Task: estimate the r²SCAN+U shifted to the HSE06 gap result for the lithium nickel tin oxide Li2NiSn3O8 [R-3m].
Answer: refractive index at long wavelengths 1.85, electronic permittivity 3.43, refractive index at 589 nm 1.89, birefringence at long wavelengths 0.020, birefringence at 589 nm 0.018 and Abbe number 38

Task: estimate the r²SCAN+rVV10 shifted to the HSE06 gap result for the cesium neptunium sulfide Cs3NpS4 [Cmmm].
Answer: refractive index at long wavelengths 2.25, electronic permittivity 5.06, refractive index at 589 nm 2.16, birefringence at long wavelengths 0.280, birefringence at 589 nm 1.295 and onset of direct absorption at 1 per μm 1.70 eV

Task: estimate the r²SCAN shifted to the HSE06 gap result for Na3(CO3)Cl [R-3c].
Answer: refractive index at long wavelengths 1.53, electronic permittivity 2.35, refractive index at 589 nm 1.55, birefringence at long wavelengths 0.090, birefringence at 589 nm 0.095 and Abbe number 60

Task: estimate the r²SCAN shifted to the HSE06 gap result for K2RuOF4 [Pbam].
Answer: refractive index at long wavelengths 2.15, electronic permittivity 4.62, refractive index at 589 nm 2.58, birefringence at long wavelengths 1.426, birefringence at 589 nm 2.284 and onset of direct absorption at 1 per μm 2.82 eV

Task: estimate the r²SCAN+rVV10 shifted to the HSE06 gap result for Cd(PF6)Cl [P1].
Answer: refractive index at long wavelengths 1.55, electronic permittivity 2.41, refractive index at 589 nm 1.57, birefringence at long wavelengths 0.133, birefringence at 589 nm 0.147 and Abbe number 54

Task: estimate the r²SCAN+rVV10 shifted to the HSE06 gap result for the potassium arsenide K2As3 [Fmmm].
Answer: refractive index at long wavelengths 2.94, electronic permittivity 8.63, refractive index at 589 nm 1.48, birefringence at long wavelengths 1.196, birefringence at 589 nm 1.046 and onset of direct absorption at 1 per μm 0.88 eV

Q: What does r²SCAN+rVV10 shifted to the HSE06 gap give for NaAg2ICl8 [P2/m]?
A: The refractive index at long wavelengths is 2.28, the electronic permittivity is 5.21, the refractive index at 589 nm is 1.60, the birefringence at long wavelengths is 0.963, the birefringence at 589 nm is 0.451 and the onset of direct absorption at 1 per μm is 1.63 eV.

Task: estimate the r²SCAN shifted to the HSE06 gap result for ZnGa3ON3 [P1].
Answer: refractive index at long wavelengths 2.16, electronic permittivity 4.69, refractive index at 589 nm 2.25, birefringence at long wavelengths 0.024, birefringence at 589 nm 0.021 and onset of direct absorption at 1 per μm 2.67 eV